Computed values

At the HLE17 level, an Ir2TaZr(110) slab (P4/mmm) (6.3 Å thick film) shows an electronic DOS in a window of about ±0.2 eV centered on the Fermi energy of 1.053 states/eV per atom. At the HSE level, the (11-20) surface of Ba2Pt (R-3m) (9.0 Å film) shows a calculated band gap of 0.00 eV. At the r²SCAN level, a Ge atom occupying a Fe lattice site (Ge(Fe)) in cubic strontium ferrate(IV) (25% Ge substitution) (remark: doubtful) shows a spin polarization ratio near the Fermi energy of 63.85 %. At the HSE level, a Cd atom occupying a Sr lattice site (Cd(Sr)) in tetragonal strontium hafnium oxide (1/8 substitution) (remark: doubtful: the cell's symmetry or starting geometry may have kept it from a lower structure) shows a substitution energy of 4.82 eV. At the SevenNet-l3i5 (machine-learned potential) level, a neutral Zr-site vacancy (V(Zr)) (next to 4 Co and 3 Si) in CoZr2Si (Pmc2_1) (32-atom supercell, referenced to the pure elements) shows a ΔE_f of 3.72 eV. At the r2SCAN+SOC level, Al substituting for Ga in WNi6Ga (P4/mmm) (1 in 4) shows an electronic DOS in a window of about ±0.4 eV centered on the Fermi energy of 0.689 states/eV per atom. At the GGA-PBEsol level, Si substituting for Mo in gamma-MoC (P-6m2) (1 in 18) shows an electronic DOS in a window of about ±0.4 eV centered on the Fermi energy of 0.300 states/eV per atom. According to r²SCAN, the (001) surface of YCoAl2 (Cmcm) (3.5 Å film) has a work function of 3.62 eV. At the r²SCAN level, Sc3O (P6_3/mcm) shows a lattice parameter a of 5.642 angstrom and a length of lattice vector c of 5.319 angstrom. According to r²SCAN, Al3In2PAs4 (R3m) has a lattice parameter a of 4.101 angstrom and a length of lattice vector c of 50.51 angstrom. At the HSE level, PtTi2Si2 (P4/mbm) (remark: doubtful: it includes the strain energy of another functional's geometry) shows a heat of formation of -1.00 eV/atom. According to DFT-LDA, Nb2CSe2 (R-3m) has an electronic DOS in a window of about ±0.2 eV centered on the Fermi energy of 0.228 states/eV per atom. According to GGA-PBEsol, a Ni3Nb(0001) slab (R-3m) (12.8 Å thick film) has a γ_surf of 2.37 J/m². According to r²SCAN, a neutral O vacancy (site 3 of 4) in SrCaU2O8 (P2/m) (24-atom cell) has a calculated largest gap near E_F of 1.798 eV and a calculated gap between the highest occupied and lowest unoccupied levels of 0.256 eV. According to r²SCAN, a N atom occupying an O lattice site (N(O)) in calcium titanium trioxide (R-3) (1/24 substitution) has a total spin magnetic moment of the cell of 1 μ_B and a largest on-site spin moment of 0.669 μ_B. According to GGA-PBEsol, Ge substituting for W in WAl12 (Im-3) (1 in 4) has a substitution energy of 2.13 eV.